Calculated properties

According to PBE+D3, Sn5Si2Ge [I-42m] (remark: doubtful: it includes the strain energy of another functional's geometry) has a formation energy of 0.1 eV atom⁻¹. At the DFT-PBEsol level, CoPdGeSi [P2_1] shows a formation energy of -0.4 eV atom⁻¹.